Computed values

When Ti2InC (P63/mmc) (-2.25% uniaxial strain along [0001]) is calculated with r2SCAN meta-GGA, the atomic volume is 14.8 Å^3/atom.